Computed values

Within r²SCAN on HSE06 geometries, an iron atom occupying a gallium lattice site adjacent to a carbon atom occupying an oxygen lattice site in β-Ga₂O₃ (space group C2/m) (charge +3, spin 2, on the Ga site with 6 O at a mean 2.00 Å and the O site with 3 Ga at a mean 1.87 Å, about Cs symmetry, nucleus: O with 1 C at 1.29 Å and 1 Ga at 1.96 Å, 2.71 Å from the atom with the most spin, mean of 2 alike) is found to have a spin-up minus spin-down electron count in the atom's Voronoi cell of 0.026 electrons.
The band of the torsion of CH3 bonded to N (the lower in wavenumber of 2 such; 2 modes per cell) at the reacting site after the step Ta(NMe2)5 → Ta(NMe2)4* + NMe2* on Ru(0001) with no preadsorbed species (A_cell = 1.0 nm²) was studied in r²SCAN+rVV10 (remark: the product may have lower forms), where its weight of the assigned motion in the band equals 42 %.